bare (100) face of Si with tilted dimers in p(2×2) periodicity, one impact of a neutral 25 eV Br atom, incident along the normal, on a line that passes 1.79 Å from Si at the top and 0.84 Å from Si 1.4 Å below the top, slab at 0 K | PBEsol molecular dynamics (remark: not checked against measurements; one trajectory, not a mean) | relaxed depth of the Br that stays (below the host's highest atom, negative above it): 2.2 Å | number of the slab's bonds left broken (between the atoms that remain, after relaxing): 11 | number of new bonds in the slab (between the atoms that remain, after relaxing): 22